r²SCAN predicts that Ti(SeO$_{3}$)$_{2}$ in P$\bar{3}$, #147 has a high-frequency dielectric constant ε$_{∞}$ of 4.49. r²SCAN predicts that KCuThS$_{3}$ in Cmcm, #63 has a high-frequency dielectric constant ε$_{∞}$ of 5.15, a lowest optic-mode frequency ω$_{opt}$,min of 49 cm^-1, a frequency of the highest optical mode at the Γ point (LO–TO splitting included) of 335 cm^-1 and a frequency ω for in-phase motion of copper and its periodic copies of 127 cm^-1.